{"formula": "intermediate formed when TaF5 undergoes gas-phase ligand exchange with AlI3 to yield TaF4I and AlFI2", "case": "singlet, with both the old and the new bonds", "xc": "ωB97M-V//ωB97X-D3(BJ)", "remark": "not checked against measurements", "enthalpy at 298 K relative to the separated reactants [kJ/mol]": -109.9}
{"formula": "(101) face of alpha-cristobalite SiO2 carrying 4.9 hydroxyls per square nanometre as single silanols", "case": "B atom (in BCl2; bonded to 2 Cl, and to O of the surface) of the adsorbed product of the step O-H* + BCl3 → O-BCl2* + HCl, coverage 0.61 per nm²", "xc": "r²SCAN on r²SCAN+rVV10 geometries", "remark": "the product may have lower forms", "Bader charge of B (ground state) [e]": 2.19, "Bader charge of B (with the core hole, counting its charge) [e]": 1.21, "adsorbate's gain of Bader electrons with the core hole (which overstates the charge transfer)": 0.47}
{"formula": "chd adsorbed on Mo/N-terminated β-Mo2N(001)", "case": "chd: 1,3-cyclohexadiene", "xc": "detailed balance with unit sticking on r²SCAN+rVV10//rev-vdW-DF2", "remark": "the same calculation in rev-vdW-DF2 missed its lab check on binding energies", "log10 of the desorption rate constant in s⁻¹ (200 °C)": -13.6, "log10 of the desorption rate constant in s⁻¹ (300 °C)": -8.0, "log10 of the desorption rate constant in s⁻¹ (400 °C)": -4.1}
{"formula": "α-AlF3(01-12) with an added AlF3 monomer", "case": "ligand transfer F* + SiBr4 → Br* + SiFBr3, which hands Br to the added Al atom (originally bonded to 5 F), 1.92 nm² cell", "xc": "r²SCAN+rVV10", "remark": "the product has a lower form", "length of the new Br-Al bond in the product [Å]": 2.21}